Calculations on the Am-Bi compound AmBi [R-3m] with r2SCAN yield a formation enthalpy of -0.79 eV atom⁻¹.
With PBEsol+SOC, we obtain for CeCO [C2/m] a DOS near EF (about ±0.2 eV) of 1.644 states/eV per atom.
Calculations on IrPt4Ni3 [I4/mmm] with r2SCAN yield a K0 of 253 GPa.
Calculations on the lithium uranium oxide Li3UO4 [P2/c] with PBEsol yield a magnetization M of 0.12 μB/atom.
Calculations on La2Mn2CGe2 [C2/m] with PET-OMat-S (machine-learned potential) yield a K0 of 77 GPa.
Experiment gives CaC2 (I4/mmm) a formation enthalpy of -59.1 kJ/mol, or -0.204 eV/atom (298 K). With WC, we obtain for CaC2 [P42/mnm] (remark: doubtful: it includes the strain energy of another functional's geometry) a formation enthalpy of 0.09 eV atom⁻¹.
Calculations on the cesium lithium cobalt fluoride Cs2LiCoF6 [P-3m1] with MS-B86bl yield a maximum spin magnetic moment on a single atom of 3.162 μB.
Calculations on Ga3Sb2 [R-3m] with PBEsol yield a crystal density of 6.722 g cm⁻³, a mean nearest-neighbour (NN) spacing of 2.757 Å, an a of 4.084 Å, a cell parameter along the c axis of 23.23 Å and a mean distance d_avg of the 6 nearest atoms from the Sb site of 2.957 Å.
With PBEsol, we obtain for Ba3ZnAs2O [P4/mmm] (at 1 GPa) (remark: doubtful: the gap is so narrow that the bands may be inverted) a directionally averaged hole effective mass (harmonic mean) of 0.221 mₑ.
With PBEsol, we obtain for the copper cadmium oxide Cu2CdO4 [I41/a] (ε_biax = +3% in the (001) plane) an E(ε) − E(0) of 9.907 meV atom⁻¹ and an avg. in-plane stress (+ = tension) of 5.183 GPa.
Calculations on the Pt-Cd-Al compound Pt4Cd3Al [I4/mmm] with r2SCAN yield a V/N of 16.4 Å^3/atom.
With LDA, we obtain for InGaB2N4 [P3m1] a K0 of 229 GPa.